According to r2SCAN+rVV10, C20H13ClO3 (P-1) has a ΔEf of -0.13 eV atom⁻¹. At the GW (G₀W₀@r2SCAN) level, PbPo (Fm-3m) shows a calculated bandgap of 0.71 eV. According to r2SCAN+U+rVV10, monoclinic BaMnBr5 (C2/c) has a number of electrons in occupied 5p states per Ba atom of 6.0, an occupied Ba 5p band centre relative to the VBM of -12.13 eV, a number of electrons in occupied 3d states per Mn atom of 5.2, an occupied Mn 3d band centre relative to the VBM of -3.89 eV, a number of electrons in occupied 4p states per Br atom of 5.6 and an occupied Br 4p band centre relative to the VBM of -1.86 eV. At the r2SCAN+rVV10 level, monoclinic NaSr2AcS4 (P2/m) shows a number of electrons in occupied 6d states per Ac atom of 1.8, a number of electrons in occupied 5f states per Ac atom of 0.5, an occupied Ac 5f band centre relative to the VBM of -2.15 eV, a number of electrons in occupied 3p states per S atom of 5.1 and an occupied S 3p band centre relative to the VBM of -1.23 eV.